At the rev-vdW-DF2 level, Pt3 S4 Se6 V2 (P3m1) ((0001)-plane biaxial strain: +0.75%) shows a density of states within about 0.4 eV of the Fermi energy of 0.496 states/eV per atom, a near-E_F spin polarization of 65.95 %, a highest spin magnetic moment among all atomic sites of 1.361 μB, a strain energy E_s of 0.913 meV per atom and an average in-plane stress (tensile positive) of 0.889 GPa.
According to DFT-LDA, Co1 Mg1 O6 Zn4 (P3) has a density of states within about 0.4 eV of the Fermi energy of 0.262 states/eV per atom, a near-E_F spin polarization of -95.14 % and a highest spin magnetic moment among all atomic sites of 2.500 μB.